Within GFN1-xTB (tight binding), GeSi4C5 in R3m is found to have a computed band-gap energy of 2.00 eV.
Within GGA-PBEsol, a 2D sheet of ordered SbOCl₀.₅Br₀.₅ is found to have an ionization potential (IP) of 6.69 eV.
CdSnO₂ in Pm, #6 was studied in MACE-MPA-0 (machine-learned potential) (remark: doubtful: it includes the strain energy of another functional's geometry), where its ΔE_f equals -1.22 eV atom⁻¹.
ScTaNb₂Mn₂ in Imm2, #44 (at p = 10 GPa) was studied in GGA-PBEsol, where its atomic volume equals 15.1 Å³/atom.